Simulation summary

When the (010) surface of Li4SiGeO6 in Cm (9.5 Å film) is calculated with WC, the computed lowest direct bandgap is 4.277 eV.
We ran HSE06@PBE on a Pb2P2S7(001) slab in C2, monoclinic (14.6 Å slab) and found that its computed lowest direct bandgap is 2.786 eV.
When an Al2PAs(11-20) slab in P3m1, trigonal (5.9 Å slab) is calculated with HSE06@PBE, the computed lowest direct bandgap is 2.158 eV.
In the lab, bulk GaN (2H, P63mc) shows a band gap of 3.39 eV (300 K). When a GaN(10-10) slab (5.5 Å slab) is calculated with DFT-r2SCAN, the computed lowest direct bandgap is 2.483 eV.
We ran HSE06@PBE on Ga5AlN6 in P31m, trigonal and found that its computed lowest direct bandgap is 3.336 eV.
When the (100) surface of Hg5S4Se in I-4m2 (8.4 Å film) is calculated with DFT-PBEsol, the computed lowest direct bandgap is 0.613 eV.
We ran DFT-PBE on the (11-20) surface of La2IrAgSb2 in R3m (4.7 Å film) and found that its computed lowest direct bandgap is 0.618 eV.
When a SnGe4Si(11-20) slab in P3m1, trigonal (H-capped slab of thickness 8.3 Å) is calculated with rev-vdW-DF2, the computed lowest direct bandgap is 1.076 eV.